Calculated properties

## the reaction SiH2I2* → SiH2I* + I* on Ni/Si-terminated NiSi(111) precovered with 1.9 Me-amd per nm², 1.54 nm² cell, Me-amd: N,N'-dimethylacetamidinate
harmonic transition-state theory on r²SCAN+rVV10//rev-vdW-DF2 results
remark: the same calculation in rev-vdW-DF2 missed its lab check on clean surfaces' barriers; the layer rearranges into a higher form than its reference, and a lower one may exist; the saddle has no imaginary mode on a rigid slab; the search may have missed a lower arrangement of the layer; the barrier may be too low, as DFT didn't follow the whole path; may be too fast, as any rise to the separated fragments isn't counted
log₁₀(k_−1/s⁻¹), reverse step, per site with θ = 1 for each reacting adsorbate, T = 300 °C: -2.5

## monoclinic HfO2 (P21/c), Nb on Hf's site next to interstitial O, charge 0, spin 1/2, about C1 symmetry, nucleus: O with 3 Hf at 2.04 to 2.16 Å, 2.55 Å from the atom with the most spin
DFT-HSE06 results
remark: this charge is never the stable one
smallest-magnitude principal value of the ¹⁷O hyperfine tensor: -2.09 MHz
intermediate-magnitude principal value of the ¹⁷O hyperfine tensor: -2.14 MHz
principal component of A(¹⁷O) with the largest absolute value: -18.1 MHz
A_iso^core(¹⁷O): 4.21 MHz